Simulation summary

When an In atom (bonded to 5 O; 3.33 Å from the defect) at interstitial H (charge -1; as a hydroxyl; nearest metals In at 2.6 Å, In at 2.7 Å, In at 2.9 Å, Ga at 3.1 Å and In at 3.3 Å) in amorphous InGaZnO4 of low density (5.53 g/cm³) is calculated with DFT (r2SCAN) (remark: such values missed their lab check, which had only other elements; a learned potential made the glass; metals trap two of the electrons, and in HSE06 such forms are almost never as stable as charge +1), the ¹¹⁵In NQCC (C_Q) is -192 MHz and the asymmetry ηQ of the quadrupole coupling tensor is 0.74.
We ran DFT (r2SCAN) on purple plague (AuAl2) (r2SCAN lattice parameters and atomic positions) and found that its product of bulk resistivity and electron mean free path, ρ₀λ, for constant mean free path is 10.2 ×10⁻¹⁶ Ω m².
We ran r2SCAN ΔSCF on r2SCAN+rVV10 geometries on an O atom (in Cl3MoO; bonded to Mo) of reacted MoOCl4 (split into Cl3MoO (on O and Ru) and Cl (on Ru)) on Ru(0001), with a quarter layer of O in hcp hollows (2×2) (coverage 0.99 per nm²) (remark: not checked against measurements; other products may be lower) and found that its ΔEB(O 1s) relative to Mo-bonded O in MoOCl4 gas with the surface's pre-adsorption work function added is -3.80 eV, its initial-state component of the O 1s binding energy shift with respect to O bound to Mo in gaseous MoOCl4, vacuum-referenced by adding the adsorbate-free surface's work function is -1.23 eV and its O 1s final-state shift (screening part only) vs. Mo-bonded O in MoOCl4(g), after adding the adsorbate-free surface work function is -2.57 eV.
When an O atom (bonded to 2 In and 1 Ga; 3.16 Å from the defect) at interstitial H (charge -1; as a hydroxyl; nearest metals Ga at 2.5 Å, In at 2.7 Å, Ga at 3.2 Å, In at 3.2 Å and Ga at 3.5 Å) in amorphous phase of In-Ga-Zn-O with 2:2:1 cation stoichiometry is calculated with DFT (r2SCAN) (remark: not checked against measurements; a learned potential made the glass; it may ionize in a larger cell; metals trap two of the electrons, and in HSE06 such forms are almost never as stable as charge +1; includes a lasting rearrangement of the glass; without the cell's charged background, about 0.2 eV higher per unit of positive charge; with the core hole its sign may differ), the initial-state O 1s core-level shift (CLS) from the mean O binding energy in the defect-free film is -0.26 eV and the O 1s BE shift (initial state only, same atom, defective minus pristine) is -0.09 eV.
We ran r2SCAN on HSE06 geometries on the O vacancy paired with a Ti dopant on a Hf site in monoclinic HfO2 (#14) (charge -1, spin 1/2, on the O site with 3 Hf at a mean 2.08 Å, about C1 symmetry, nucleus: Ti with 6 O at 2.04 to 2.41 Å, part of the defect and with the most spin) (remark: not checked against measurements) and found that its quadrupole coupling constant eQV_zz/h for titanium-47 is -22.3 MHz.
We ran hybrid DFT (HSE06) on a W dopant on a Zr site in baddeleyite (ZrO2) (most stable configuration of each charge state) (remark: the supercell may bias an open shell's anisotropy; not checked against measurements) and found that its (+1/0) charge transition level above the VBM at -1.5% hydrostatic volume change is 3.578 eV, its (+1/0) charge transition level above the VBM at +1.5% hydrostatic volume change is 3.529 eV, its (+1/0) charge transition level above the VBM at -2% biaxial strain in the (001) plane is 3.755 eV, its (+1/0) charge transition level above the VBM at +2% biaxial strain in the (001) plane is 3.410 eV, its ε(+1/0) − E_VBM under [100] uniaxial stress at -1% strain is 3.597 eV and its ε(+1/0) − E_VBM under [100] uniaxial stress at +1% strain is 3.493 eV.
When Hg on Al's site in wurtzite AlN (P63mc) (net spin 1 μB at charge 0 and 0 μB at charge -1) is calculated with DD-r2SCAN + one-dimensional multiphonon theory with HSE06 coupling (remark: from an extrapolated curve; other routes probably dominate; near or past the s-wave limit, so it only shows fast capture; such values missed their lab check badly, and real capture can be far faster), the direct non-radiative multiphonon capture cross-section for holes at 300 K, defect initially in charge state -1 is 6e-17 cm².
When the reaction Ti-O + H2O → Ti-OH + H-O of one molecule with one Ti-O bond in a-TiO2 (scissile bond of 1.82 Å chosen to give a low-energy product, attacked Ti center 5-fold coordinated by O, departing O 2-fold by Ti with a bond angle of 146°) is calculated with r2SCAN+rVV10 (remark: a learned potential made the glass; other bonds change too), the zero-point correction ΔE_ZPE for the intact molecule adjacent to the bond before reaction (vs. isolated molecule and pristine glass) is 0.10 eV.
We ran HISS on interstitial Y in Si-I (μ_tot(q = +1) = 2 μB, μ_tot(q = 0) = 3 μB) (remark: the spin is unsure; this method missed its lab check) and found that its E(+/0) - E_VBM is 1.19 eV and its E_CBM - E(+/0) is 0.22 eV.
When the reaction HCOOH* → HCO* + OH* on Ir(111) is calculated with rev-vdW-DF2, the C–O distance in the transition state, breaking bond is 1.95 Å, the ν_imag of the transition state (magnitude, slab frozen) is 252 1/cm, the q_Bader(ads) at the TS is -0.56 e and the ΔZPE‡ (forward) is -0.04 eV.
When Si substituting for Mo at the coincidence interface of tetragonal MoSi2(110) with bcc Ta(110) (one antisite atom per 1.06 nm², matched at 3:7 surface cells, rotated by 24.7°, Ta strained by 1.4% and -3.1%) is calculated with DFT (r2SCAN) (remark: not checked against measurements; an idealized interface, with no sites tried inside the Ta; the conductor would break within itself first), the free-surface segregation energy from a substitutional site in bulk MoSi2 (negative if bound) (antisite atom on the Ta fracture surface) is -5.31 eV.
We ran PBE0-D3(BJ)//ωB97X-D3(BJ) on the gas-phase dissociative ionization e⁻ + Ta(OMe) → Ta + OCH3⁺ (rearranged) + 2 e⁻ (remark: not checked against measurements; includes a large, rough spin-orbit shift; an atom's spin-orbit lowering may be too small) and found that its thermochemical threshold Eth(0 K) is 11.63 eV.